{"formula": "YSi3", "sg": "#139", "case": "Lu_Y (17-fold site), 1 in 8", "xc": "PBEsol+SOC", "density of states within about 0.4 eV of the Fermi energy [states/eV per atom]": 0.370}
{"formula": "Ru3WSi2", "sg": "#123", "xc": "SCAN+rVV10", "density of states within about 0.4 eV of the Fermi energy [states/eV per atom]": 0.382}
{"formula": "In3Pt12Rh", "sg": "#123", "case": "neutral V_Pt (site 3 of 5), 32-atom cell", "xc": "PBEsol", "density of states within about 0.4 eV of the Fermi energy [states/eV per atom]": 0.919}
{"formula": "Mo2ZrSiC4", "sg": "#156", "case": "In_Zr, 1 in 4", "xc": "MS-B86bl", "density of states within about 0.4 eV of the Fermi energy [states/eV per atom]": 0.391}